Calculated properties

| Formula | Space group | System | Theory | Electronic density of states near the Fermi level (within about 0.4 eV) [states/eV per atom] |
|---|---|---|---|---|
| Ta₂NbRu | No. 225 | neutral vacant niobium site (Va_Nb), 32-atom cell | PBEsol | 0.658 |